Simulation summary

hybrid DFT (HSE06) predicts that Hg1 O7 V2 Zn1 (space group C2, #5) (remark: doubtful: it includes the strain energy of another functional's geometry) has an energy of mixing from Zn2V2O7 and Hg2V2O7 in the C2/m structure of -3.475 meV/atom. hybrid DFT (HSE06) predicts that ordered Zn0.5Hg1.5V2O7 (space group C2, #5) (remark: doubtful: it includes the strain energy of another functional's geometry) has an energy of mixing from Zn2V2O7 and Hg2V2O7 in the C2/m structure of 3.520 meV/atom.